In₂AsP(001) with a Sc overlayer was studied in r2SCAN meta-GGA, where its interfacial energy γ equals -2.65 J m⁻².

rhombohedral LaCuO₂(11-20)/rhombohedral LiTaO₃(11-20) was studied in r2SCAN+rVV10 with HSE06 band edges, where its valence band lineup (film measured from the substrate) equals 2.10 eV and its conduction band lineup (film measured from the substrate) equals 0.67 eV.

a Ca₀.₇Hf₀.₃O₁.₃ gate dielectric on GaN was studied in dielectric-dependent PBE0 (remark: a learned potential made the glass), where its theoretical insulator bandgap Eg equals 5.542 eV.

orthorhombic ScAlN₂(010) [wurtzite (10-10)]/tetragonal Ca₄Sb₂O(001) was studied in r2SCAN+rVV10 with HSE06 band edges, where its valence band lineup (film measured from the substrate) equals -2.00 eV and its conduction band lineup (film measured from the substrate) equals 0.84 eV.

Within r2SCAN+rVV10, cubic LaTe(100)/hexagonal Si₃N₄(11-20) is found to have a shortest nearest-neighbor distance across the interface of 2.31 Å and an interface dipole potential of -3.40 eV.

Within r2SCAN+rVV10, Cmce P(010) on Pna21 MgGeN2(010) is found to have a work of separation (WoS) of 0.62 J m⁻², a shortest nearest-neighbor distance across the interface of 1.70 Å and an interface dipole potential of 0.71 eV.

cubic HfO₂(110)/rhombohedral RhF₃(10-14) was studied in r2SCAN+rVV10, where its work of separation (WoS) equals 3.31 J m⁻², its shortest nearest-neighbor distance across the interface equals 2.00 Å and its interface dipole potential equals -2.71 eV.

Within r2SCAN meta-GGA, Si(100) with a CoSi₂ overlayer, with B segregation is found to have an interfacial energy γ of 1.33 J m⁻².